Pb1 Sr1 (#63), using the SrSn cell parameters by DFT (PBEsol) → density of states within about 0.2 eV of the Fermi energy 0.464 states/eV per atom
φ-AgIn2 (I4/mcm), -1% biaxial strain in the (001) plane by AM05 → density of states within about 0.2 eV of the Fermi energy 0.385 states/eV per atom